First-principles data

Task: estimate the RPBE + defect scattering theory result for the complex formed by N in an interstitial position and an Al-site vacancy in trigonal Pd2Al3 (space group P-3m1) (vacancy on the 2d Al site, in a hole beside the vacant site) (remark: not checked against measurements; another form may be the real one; only metastable, as the same atoms are lower as a pair; another form has nearly the same energy).
Answer: residual resistivity in the dilute limit (averaged over directions) 34.8 μΩ cm per at.%

Q: What does r2SCAN + defect scattering theory give for the rearranged defect that replaces one Ti with B in orthorhombic TiSi2 (space group Cmcm) (remark: not checked against measurements; less reliable, as a host atom has left its site)?
A: The residual resistivity in the dilute limit (averaged over directions) is 73.4 μΩ cm per at.%, the residual resistivity in the dilute limit (along a) is 54.1 μΩ cm per at.%, the residual resistivity in the dilute limit (along b) is 121 μΩ cm per at.% and the residual resistivity in the dilute limit (along c) is 45.0 μΩ cm per at.%.

Task: estimate the LAK + defect scattering theory result for interstitial O next to a vacancy of Re in Al6Re (space group Cmcm) (remark: not checked against measurements; only the initial slope, as a whole at.% may add far less; probably only metastable against splitting into two defects).
Answer: residual resistivity in the dilute limit (averaged over directions) 136 μΩ cm per at.%

Q: What does RPBE + defect scattering theory give for the complex formed by N in an interstitial position and a Cu-site vacancy in tetragonal CuAl2 (space group I4/mcm) (remark: not checked against measurements)?
A: The residual resistivity in the dilute limit (averaged over directions) is 11.6 μΩ cm per at.%.

Task: estimate the PBEsol + defect scattering theory result for the complex formed by N in an interstitial position and an Al-site vacancy in monoclinic Al8Mo3 (space group C2/m) (V_Al on Wyckoff 4i with nearest neighbor Al at 2.68 Å, β = 101°) (remark: not checked against measurements; only the initial slope, as a whole at.% may add far less; may not be converged with the cell's size).
Answer: residual resistivity in the dilute limit (averaged over directions) 4310 μΩ cm per at.%

Task: estimate the LAK + defect scattering theory result for N at a vacancy of Ir near Ir on Al's site in cubic IrAl (space group Pm-3m) (remark: not checked against measurements; spin-orbit coupling would change it).
Answer: residual resistivity in the dilute limit 134 μΩ cm per at.%

Task: estimate the LAK + defect scattering theory result for an additional atom of zirconium in orthorhombic ZrAl (space group Cmcm) (Al-site kick-out, with the displaced Al kept in the cell) (remark: not checked against measurements; less reliable, as a host atom has left its site; may depend on the cell's size; another form may be the real one).
Answer: residual resistivity in the dilute limit (averaged over directions) 56.3 μΩ cm per at.%

Q: What does r2SCAN + defect scattering theory give for the complex formed by O in an interstitial position and an Y-site vacancy in cubic Al2Y (space group Fd-3m) (remark: not checked against measurements)?
A: The residual resistivity in the dilute limit is 54.3 μΩ cm per at.%.